Simulation summary

We ran detailed balance with unit sticking on optB88-vdW//rev-vdW-DF2 on Ru(CH$_{2}$CHCHCH$_{2}$)(CO)$_{3}$/Ru(0001) (remark: the same calculation in rev-vdW-DF2 missed its lab check on binding energies) and found that its lg(k$_{des}$/s⁻¹) at T = 200 °C is -23.8, its lg(k$_{des}$/s⁻¹) at T = 300 °C is -16.2 and its lg(k$_{des}$/s⁻¹) at T = 400 °C is -10.9.
We ran r²SCAN on a Zn atom (with a share of the trapped electrons; neighbours O at 1.92, 1.93 and 2.03 Å; nearest metal In at 2.65 Å; 4.23 Å from the defect) at interstitial H (charge -1; as a hydroxyl; nearest metals Ga at 2.5 Å, Zn at 2.6 Å, Zn at 2.7 Å, In at 2.7 Å and Zn at 2.8 Å) in amorphous phase of InGaZnO$_{4}$ (270 K/ps quench) (remark: such values missed their lab check; a learned potential made the glass; it may ionize in a larger cell; metals trap two of the electrons, and in HSE06 such forms are almost never as stable as charge +1; includes a lasting rearrangement of the glass) and found that its nuclear quadrupole coupling constant C_Q of ⁶⁷Zn is -25.0 MHz and its η$_{Q}$ is 0.44.
We ran DD-r2SCAN on Fe on Hf's site in monoclinic HfO2 (P21/c) (net spin 6 μB at charge +2 and 5 μB at charge +1) (remark: the same atoms are lower as another defect; the spin is unsure; the host itself traps this carrier about as well) and found that its E(2+/+) - E$_{VBM}$ is 0.76 eV and its E$_{CBM}$ - E(2+/+) is 5.82 eV.
We ran r²SCAN on substitutional Re in elemental silicon-I (remark: the spin is unsure) and found that its N$_{unpaired}$ (q = +1) is 2, its N$_{unpaired}$ (q = 0) is 1, its N$_{unpaired}$ (q = -1) is 0.0, its Re local moment for q = +1 (PAW sphere) is 1.58 μB and its Re local moment for q = 0 (PAW sphere) is 0.81 μB.
When the Y adatom on Al-terminated D019 Al3Y(10-11) (ideal cut, lowest-energy termination) is calculated with RPBE + transition-state theory with r2SCAN vibrations (remark: the same calculation in r2SCAN missed its lab check on pure metals' adatoms; its lowest form is Y on Al's site plus Al adatom; a lower path may exist; this ideal face wouldn't be stable in equilibrium), the log10 of the defect diffusion coefficient in cm²/s at 300 °C perpendicular to [010] is -12.2, the decimal logarithm of the thickness-weighted surface mass diffusivity δD in cm³/s at 100 °C, across [010], in the stoichiometric crystal is -41.3, the decimal logarithm of the thickness-weighted surface mass diffusivity δD in cm³/s at 300 °C, across [010], in the stoichiometric crystal is -29.7 and the decimal logarithm of the thickness-weighted surface mass diffusivity δD in cm³/s at 400 °C, across [010], in the stoichiometric crystal is -26.5.
We ran ωB97M-V with measured sublimation enthalpies and rev-vdW-DF2's formation energy of the solid on the reaction Ti(N(CH3)2)2Cl2(g) + 5/2 [AlI3]2(g) + 13/2 H2(g) → Al3Ti(s) + 2 AlCl(g) + 2 CH3NCH2(g) + 15 HI(g) (remark: this method missed its lab check) and found that its heat of reaction at 298 K (ΔH) is 20.72 eV.
When one He atom in Si$_{2}$N$_{2}$O (amorphous) (energetically preferred site in one glass model, centered 2.76 Å from the nearest atom of the unperturbed network, closest approach He–N at 2.78 Å) is calculated with PBE0-D3(BJ) on r2SCAN+rVV10 geometries (remark: not checked against measurements; a learned potential made the glass), the dissolution energy (referenced to the free gas, negative if favorable) is 0.00 eV.
We ran binary-encounter-Bethe (BEB) theory on Hartree-Fock orbitals with an ωB97M-V threshold on gaseous MoS (name: molybdenum monosulfide) (remark: not checked against measurements; its ionization threshold is unsure; Hartree-Fock's electronic state may differ from DFT's) and found that its electron-impact ionization rate constant (Maxwellian EEDF, T$_{e}$ = 2 eV) is 9.1e-16 m³/s, its electron-impact ionization rate constant (Maxwellian EEDF, T$_{e}$ = 3 eV) is 5.1e-15 m³/s, its electron-impact ionization rate constant (Maxwellian EEDF, T$_{e}$ = 5 eV) is 2.4e-14 m³/s and its electron-impact ionization rate constant (Maxwellian EEDF, T$_{e}$ = 10 eV) is 9.3e-14 m³/s.